When the reaction HCHO* → CH<sub>2</sub>* + O* on Ru(0001) precovered with 0.6 p-cymene per nm² (1.59 nm² cell, cymene: p-cymene) is calculated with harmonic transition-state theory on optB88-vdW//rev-vdW-DF2 (remark: the same calculation in rev-vdW-DF2 missed its lab check on clean surfaces' barriers; any barrier to entering the layer is left out), the common logarithm of the reaction probability per surface collision from the gas phase at 300 °C, layer blocking not included is -0.1.
When CH<sub>3</sub>CH<sub>2</sub>OH(ads) → CH<sub>3</sub>CH<sub>2</sub>O(ads) + H(ads) on Mo(110) at a PhEt precoverage of 1.7 nm⁻² (1.75 nm² cell, PhEt: ethylbenzene) is calculated with harmonic transition-state theory on RPBE//rev-vdW-DF2 (remark: the search may have missed a lower arrangement of the layer; any barrier to entering the layer is left out), the common logarithm of the reaction probability per surface collision from the gas phase at 300 °C, layer blocking not included is -7.1.
When the reaction Ir(CH2CHCHCH2)(Cp)* → Ir(Cp)* + CH2CHCHCH2* on Ir(111) precovered with 5.6 NH per nm² (1.61 nm² cell) is calculated with harmonic transition-state theory on RPBE//rev-vdW-DF2 (remark: the layer has a lower arrangement that the search missed; counts from the reactant's rearranged layer; the top may be too high, as its layer is in a higher form than the reactant's; the search may have missed a lower arrangement of the layer; DFT didn't follow the whole path; may be too fast, as any rise to the separated fragments isn't counted), the common logarithm of the reaction probability per surface collision from the gas phase at 300 °C, layer blocking not included is -30.9.
We ran harmonic transition-state theory on RPBE//rev-vdW-DF2 on the reaction Ru(EtCp)2* → Ru(cyclo[C(CHCH3)CHCHCHCH])(EtCp)* + H* on Al-terminated RuAl(100) precovered with 1.2 (EtCp) per nm² (surface cell area 1.61 nm²) (remark: the layer rearranges into a higher form than its reference, and a lower one may exist; the search may have missed a lower arrangement of the layer; may be too fast, as any rise to the separated fragments isn't counted) and found that its common logarithm of the reaction probability per surface collision from the gas phase at 300 °C, layer blocking not included is -29.1.
When Ti(CH<sub>3</sub>)Cl<sub>3</sub>* → Ti(CH<sub>3</sub>)Cl<sub>2</sub>* + Cl* over Al-terminated Al<sub>3</sub>Ti(110) in the presence of 3.6 CH<sub>3</sub>CH(CH<sub>2</sub>)CH<sub>3</sub> per nm² (surface cell area 1.4 nm²) is calculated with harmonic transition-state theory on RPBE//rev-vdW-DF2 (remark: the barrier may be too high, as the path starts above the reactants' lowest state; DFT didn't follow the whole path; may be too fast, as any rise to the separated fragments isn't counted), the common logarithm of the reaction probability per surface collision from the gas phase at 300 °C, layer blocking not included is -27.4.
We ran harmonic transition-state theory on RPBE//rev-vdW-DF2 on the reaction HCOOH* → CHOH* + O* on Rh(211) precovered with 1.7 (Cp) per nm² (1.78 nm² cell) (remark: the barrier may be too high, as the path starts above the reactants' lowest state; the search may have missed a lower arrangement of the layer; any barrier to entering the layer is left out) and found that its common logarithm of the reaction probability per surface collision from the gas phase at 300 °C, layer blocking not included is -15.7.
We ran harmonic transition-state theory on RPBE//rev-vdW-DF2 on the reaction NbBr5* → NbBr4* + Br* on Si-terminated NbSi2(10-12) precovered with 13.7 Si per nm² (1.53 nm² cell) (remark: the layer has a lower arrangement that the search missed; the barrier may be too high, as the path starts above the reactants' lowest state; the surface itself rearranges; may be too fast, as any rise to the separated fragments isn't counted) and found that its log10 of the probability of reaction per surface impingement from the gas at 300 °C is -7.7.
When the reaction SiH3Cl* → SiH3* + Cl* on Si-terminated C54-TiSi2(111) precovered with 3.9 (Cp) per nm² (surface cell area 1.82 nm²) is calculated with harmonic transition-state theory on RPBE//rev-vdW-DF2 (remark: the layer has a lower arrangement that the search missed; the surface itself rearranges; DFT didn't follow the whole path), the common logarithm of the reaction probability per surface collision from the gas phase at 300 °C, layer blocking not included is -19.6.
We ran harmonic transition-state theory on RPBE//rev-vdW-DF2 on CO<sub>2</sub>* → CO* + O* on Si-terminated Mo<sub>3</sub>Si(110) with 17.0 O nm⁻² preadsorbed (surface cell area 1.35 nm²) (remark: the layer has a lower arrangement that the search missed; the surface itself rearranges; counts from the reactant's rearranged layer; the top may be too high, as its layer is in a higher form than the reactant's; the search may have missed a lower arrangement of the layer; may include a further rebuilding of the surface) and found that its common logarithm of the reaction probability per surface collision from the gas phase at 300 °C, layer blocking not included is -21.9.